Computed values

[PBEsol on HSE06 geometries] wurtzite AlN [P63mc], Ca on Al's site next to Mg on Al's site, charge 0, spin 1, about Cs symmetry, nucleus: Al with 4 N at 1.83 to 1.92 Å, 1.92 Å from the atom with the most spin, mean of 2 alike (remark: the ground state is unsure; the isotropic part lacks core polarization): a_iso(²⁷Al) = -9.44 MHz, ²⁷Al anisotropic hyperfine constant b (A∥ = a + 2b) = 0.24 MHz
[r2SCAN on HSE06 geometries] alpha-Al2O3, defect pair of Ca incorporated on the Al sublattice and Si incorporated on the Al sublattice, charge -1, spin 1/2, about C1 symmetry, nucleus: Al with 6 O at 1.83 to 2.02 Å, 3.43 Å from the atom with the most spin (remark: this charge is never the stable one; the isotropic part lacks core polarization): a_iso(²⁷Al) = 30.3 MHz, ²⁷Al anisotropic hyperfine constant b (A∥ = a + 2b) = 1.50 MHz